Computed values

SiO2/Si(001) interface at a compressive biaxial strain of 1.5%, Si atom (bonded to 1 O at 1.65 Å and 3 Si at 2.35 to 2.54 Å; 1.4 Å from the defect's centre; 0.9 Å into the Si from the interface) at an O vacancy (charge 0; 0.4 Å into the Si from the interface) in a stack; PBEsol ΔSCF on HSE06 geometries (remark: atoms' shifts narrowly missed their lab check; one small model of the interface; the frozen core made Si's shifts 12% too large in test molecules); Si 2p CLS vs. the same atom with the defect absent: -0.52 eV; initial-state part of the defect-induced Si 2p BE shift (same atom, with vs. without the defect): -0.05 eV; screening part of the defect-induced Si 2p core-level shift (same atom, with vs. without the defect): -0.47 eV